compound  space group  case  method  remark  enthalpy of formation [eV atom⁻¹]
TaNb4MoC3  Cm, monoclinic  -  mBEEF  doubtful: it includes the strain energy of another functional's geometry  -0.47
double perovskite Ba2LuRuO6  -  Fm-3m starting geometry  DFT (PBEsol)  -  -2.59
ScO2  Fm-3m, cubic  -  r2SCAN+rVV10  -  -2.83
Pr2GeBr2  P-3m1, trigonal  -  r2SCAN+D3(BJ)  -  -1.85